{"formula": "clean β-Ga2O3(010) surface", "case": "surface O atom (bonded to 2 Ga, and to B of the adsorbate; 0.2 Å above the adsorbate-free surface's top heavy atom) beside reacted BCl3 (split into BCl2 (on Ga and O) and Cl (on Ga)), θ = 0.73 nm⁻²", "xc": "r²SCAN+rVV10", "remark": "the surface is metastable, as it has a lower form; other products may be lower", "bond length O-Ga [Å]": 1.95, "bond length O-B (to the adsorbate) [Å]": 1.49}